First-principles data

## h-BN (P63/mmc, #194), beryllium dopant on a boron site next to a carbon dopant on a nitrogen site, at the measured lattice, charge +1, spin 1/2, about Cs symmetry, nucleus: B with 2 N at 1.43 to 1.44 Å and 1 C at 1.53 Å, 2.94 Å from the atom with the most spin, mean of 2 alike
r2SCAN on HSE06 geometries results
remark: in a test radical the isotropic part was over 25% off the all-electron value
isotropic hyperfine parameter a for ¹¹B: 11.7 MHz
¹¹B anisotropic hyperfine constant b (A∥ = a + 2b): -1.77 MHz